Computed values

Within r²SCAN+rVV10, yttrium copper indium telluride (Y2CuInTe4) (Cmcm, #63) is found to have an average Bader volume of Y of 16.4 Å^3, an average Bader volume of Cu of 16.0 Å^3, an average Bader volume of In of 28.1 Å^3 and an average Bader volume of Te of 40.9 Å^3.

Within r2SCAN, the Ca-In compound Ca3In8 (C2/m, #12) is found to have an electronic DOS at the Fermi energy of 0.44 per eV per atom.

Within r²SCAN+rVV10, C24H42As2Br2Pd (P-1, #2) is found to have an occupation n_4d per Pd atom of 9.1, an occupied Pd 4d band center relative to the valence band maximum of -1.70 eV, an occupation n_2p per C atom of 3.3, an occupation n_4s per As atom of 1.4, an occupied As 4s band center relative to the valence band maximum of -10.68 eV and an occupation n_4p per As atom of 2.8.

Within r²SCAN+U, gallium vanadium fluoride (GaVF4) (C2/c, #15) is found to have a convex hull distance ΔE_hull of 111 meV/atom and a mass per unit volume of 3.94 g/cc.

Within r2SCAN, Cu3AsS4 (P-43m, #215) is found to have a B/G ratio of 2.58, a longitudinal wave velocity of 5.21 km/s, a shear sound velocity of 2.63 km/s, a Debye velocity of 2.95 km/s, a θD of 334 K and a κ_min of 0.84 W/(m·K). Experimentally, Cu3AsS4 (phase not stated) has a longitudinal speed of sound of 5.5 km/s (298 K, ultrasound) and a transverse speed of sound of 3.3 km/s (298 K, ultrasound).

Within r2SCAN, the Ti-Rh-Ga compound TiRh3Ga2 (P4/mmm, #123) is found to have a mean imaginary dielectric constant ε₂ due to interband transitions at wavelengths of 800 to 2500 nm of 28.

ScInSeS (R3m) was studied in r2SCAN, where its non-SOC r2SCAN band gap equals 0.59 eV.

Within HSE06, magnesium manganese oxide (MgMn3O7) (R-3, #148) is found to have a calculated VBM–CBM gap of 3.6 eV.

Within r2SCAN, the Ta-Nb-Zn compound TaNb4Zn (P4/mmm, #123) is found to have an optical absorption per unit volume of a small spherical particle in water between 400 and 700 nm of 13 μm²/μm³ and an optical absorption per unit volume of a small spherical particle in water between 700 and 1350 nm of 3.6 μm²/μm³.

the Hf-Cr-Al compound HfCr4Al (F-43m, #216) was studied in r2SCAN, where its largest on-site spin moment (sphere-integrated) equals 2.46 μB and its E(best non-AM order) − E(best AM order) equals -18 meV per magnetic atom.

nickel gold selenide (NiAuSe4) (P2/m, #10) was studied in r2SCAN, where its logarithmic derivative of the magnetic moment with respect to volume equals 0.47 and its bulk modulus (K) equals 38.4 GPa.

Within r2SCAN, the Hf-Zr-Cr-Bi compound Hf3Zr3CrBi2 (P-62m, #189) is found to have a net magnetization of 0.3 μB/atom.

C10H17IO5 (P2_1, #4) was studied in r²SCAN+rVV10, where its mean net atomic charge of C from Bader analysis equals 0.43 e, its mean net atomic charge of H from Bader analysis equals 0.08 e, its mean net atomic charge of O from Bader analysis equals -1.13 e and its mean net atomic charge of I from Bader analysis equals 0.03 e.

Within r2SCAN, MgB2O(OH)6 (P42/n) is found to have a modulus of elasticity in shear of 40.2 GPa, a modulus of elasticity of 97.6 GPa, a Poisson coefficient of 0.21, a mass per unit volume of 2.32 g/cc, a bulk modulus (K) of 56.6 GPa and an AU of 0.70. Experiment gives MgB2O(OH)6 (tetragonal, P42) a density of 2.28 g/cm³.

SrCaPt2Zn2 (P-3m1) was studied in r2SCAN, where its partial DOS of Sr 4d states at EF per eV and Sr atom equals 0.33, its partial DOS of Ca 3d states at EF per eV and Ca atom equals 0.25, its partial DOS of Pt 5d states at EF per eV and Pt atom equals 0.15 and its partial DOS of Zn 3d states at EF per eV and Zn atom equals 0.007.

Within r2SCAN, recoil-free γ-ray resonance absorption by ruthenium-99 in ordered Zr0.5Ti1.5Ru (P4/mmm, #123) is found to have a Ru Mössbauer isomer shift with respect to ruthenium metal of 0.04 mm/s and a Ru quadrupole coupling constant of -0.02 mm/s.

Within r2SCAN, the Y-Ag-In compound Y2Ag3In (Fmmm, #69) is found to have an imaginary part of the dielectric constant due to interband transitions at 3 eV of 7.0 and an imaginary part of the dielectric constant due to interband transitions at 5 eV of 6.4.

C12H9AgN4O3 (P-1, #2) was studied in r²SCAN+rVV10, where its main component Vzz of the EFG tensor at Ag equals -20.9 ×10²¹ V/m² and its silver electric field gradient (EFG) asymmetry parameter equals 0.12.

Within r2SCAN, calcium rhodium arsenide (Ca3Rh2As2) (Pbcm, #57) is found to have an average Bader volume of Ca of 14.1 Å^3, an average Bader volume of Rh of 24.4 Å^3 and an average Bader volume of As of 27.9 Å^3.

Ba2Pd4InGe (P-3m1) was studied in r2SCAN, where its mean net atomic charge of Ba from Bader analysis equals 1.29 e, its mean net atomic charge of Pd from Bader analysis equals -0.67 e, its mean net atomic charge of In from Bader analysis equals 0.30 e and its mean net atomic charge of Ge from Bader analysis equals -0.17 e.

lanthanum selenide (La2Se5) (Cmcm, #63) was studied in r²SCAN+rVV10, where its partial DOS of La 5d states at EF per eV and La atom equals 0.022, its partial DOS of La 4f states at EF per eV and La atom equals 0.017 and its partial DOS of Se 4p states at EF per eV and Se atom equals 0.19.

Within r²SCAN+rVV10, potassium zinc plutonium sulfide (KZnPuS3) (Cmcm, #63) is found to have an average Bader volume of K of 21.3 Å^3, an average Bader volume of Zn of 12.9 Å^3, an average Bader volume of Pu of 20.2 Å^3 and an average Bader volume of S of 31.8 Å^3.

potassium calcium fluoride (K2Ca3F8) (C2/m, #12) was studied in r2SCAN, where its effective mass of holes in the b direction equals 11 mₑ.

Within r2SCAN, the Mn-Pd-Au compound Mn2Pd2Au3 (C2/m, #12) is found to have an occupation n_3d per Mn atom of 5.4, a mean energy of the filled manganese 3d states measured from the Fermi level of -3.46 eV, an occupation n_4d per Pd atom of 9.5, a mean energy of the filled palladium 4d states measured from the Fermi level of -2.74 eV, an occupation n_5d per Au atom of 9.7 and a mean energy of the filled gold 5d states measured from the Fermi level of -4.79 eV.

potassium chromium oxide (KCr2O4) (P2/m, #10) was studied in HSE06, where its calculated smallest direct band-gap energy Eg,dir equals 0.66 eV.

Within r2SCAN, the La-Co-Ir-Pt compound La6CoIrPt2 (R3, #146) is found to have a real permittivity ε′ at 633 nm of -2.7 and an imaginary dielectric function ε2(633 nm) of 18.

the Sr-Au-Sn compound SrAu2Sn2 (C2/m, #12) was studied in r2SCAN, where its calculated VBM–CBM gap equals 0.0 eV.

Within r²SCAN shifted to the HSE06 gap, lead cadmium plutonium oxide (Pb2CdPuO6) (C2/m, #12) is found to have a calculated absorption onset relative to the band gap of 0.04 eV, a direct absorption edge (α = 10 μm⁻¹) of 3.26 eV, a linear absorption coefficient (direct transitions, 589 nm) of 0.00 per μm and an ideal solar conversion efficiency of a 0.5 micron thick PV cell without phonon-assisted absorption of 8.0 %.

lanthanum rhodium antimonide (La2Rh3Sb2) (I2_13, #199) was studied in r2SCAN, where its mean net atomic charge of La from Bader analysis equals 1.54 e, its mean net atomic charge of Rh from Bader analysis equals -0.80 e and its mean net atomic charge of Sb from Bader analysis equals -0.35 e.

YPTe (Pnma, #62) was studied in r2SCAN, where its optical absorption per unit volume of a small spherical particle in water between 400 and 700 nm equals 6.4 μm²/μm³ and its optical absorption per unit volume of a small spherical particle in water between 700 and 1350 nm equals 2.0 μm²/μm³.

Rh3SBr7 (P3m1, #156) was studied in r²SCAN+rVV10 shifted to the HSE06 gap, where its calculated absorption onset relative to the band gap equals 0.09 eV, its direct absorption edge (α = 10 μm⁻¹) equals 2.48 eV, its linear absorption coefficient (direct transitions, 589 nm) equals 0.00 per μm and its ideal solar conversion efficiency of a 0.5 micron thick PV cell without phonon-assisted absorption equals 17.2 %.

Within r²SCAN+U, RbVP2O7 (P21/c) is found to have a TC of 7.0 K, a TMF of 10 K, a paramagnetic Curie temperature θp of 10 K, a bandwidth of the spin-wave dispersion of 4.8 meV, a spin stiffness D of 11 meV Å² and a magnetic exchange stiffness (Aex) of 0.06 pJ/m.